unpassivated silicon (100) in the p(2×2) tilted-dimer structure, Ti atom (bonded to 4 O, and to 2 Si of the surface) of intact adsorbed Ti(OMe)4, 0.85 nm⁻² coverage by r2SCAN+rVV10 → d$_{min}$(Ti–O) 1.78 angstrom, largest bond length d(Ti–O) 2.09 angstrom, shortest Ti–Si_surf bond distance 2.91 angstrom, maximum Ti–Si bond distance to the substrate 3.08 angstrom, vertical offset Δz from the highest non-H atom of the pre-adsorption surface 1.9 angstrom
hydroxylated anatase TiO2(001), with 4.7 terminal OH per nm², surface Ti atom (bonded to 6 O; 1.5 Å below the adsorbate-free surface's top heavy atom) beside reacted MoF6 (split into F5MoO (with O from the slab, on Ti) and F (on Ti)), coverage 0.78 per nm² by r2SCAN+rVV10 (remark: the real surface's full reconstruction is left out; other products may be lower) → d$_{min}$(Ti–O) 1.82 angstrom, largest bond length d(Ti–O) 2.12 angstrom